crystal, symmetry, method, energy of formation [eV per atom]
Zn5TeSe4, R3m, r²SCAN+rVV10, -0.75
Co2 Mg3 O6, C2/m, DFT (r2SCAN), -2.11
Ni2 Pb1 Sc2, Cmmm, DFT (r2SCAN), -0.49
Y2RuPd, Fm-3m, r²SCAN+rVV10, -0.61